Calculated properties

According to rev-vdW-DF2, Cu(cyclo[CCHCHCHCH])(P(CH3)3) adsorbed on Cu(111) has a shortest Cu(adsorbate)–Cu(surface) bond length of 2.47 Å, a minimum bond length from adsorbed-species carbon to surface copper of 2.07 Å, a Cu-P bond length of the adsorbed species of 2.21 Å, a length of the longest C-P bond within the adsorbed species of 1.84 Å, a Cu-C bond length of the adsorbed species of 1.95 Å and a maximum C-C bond length within the adsorbate of 1.46 Å.